First-principles data

Within mTASK, a neutral V vacancy in ScV4Al8 [I4/mmm] (26-atom cell) is found to have a DOS near EF (about ±0.4 eV) of 0.579 states/eV per atom.